Computed values

compound; functional; remark; result
a-Hf2La2O7 deposited on 4H-SiC; r2SCAN with hybrid band edges; a learned potential made the glass; hole tunneling barrier 2.03 eV
NbC(100) contact to 1L-PbI2; r2SCAN+rVV10 with HSE06 band edges; this method failed a lab check: a barrier's change between two contacts, against spectra; hole injection barrier 3.04 eV